Within r2SCAN ΔSCF on r2SCAN+rVV10 geometries, a C atom (bonded to 3 H and C) of gaseous ethoxytrimethylsilane (SiMe3(OEt)) (isolated molecule) is found to have a C 1s binding energy (referenced to the vacuum level, calibrated to one measured line) of 290.51 eV, a ΔBE(C 1s) vs. gas-phase CH₄ (reference C bonded to 4 H) of -0.33 eV, a C 1s binding-energy shift excluding final-state relaxation, relative to C coordinated to 4 H in gaseous CH₄ of 0.20 eV and a final-state component ΔE_final of the C 1s shift from C bonded to 4 H in CH₄ gas of -0.53 eV.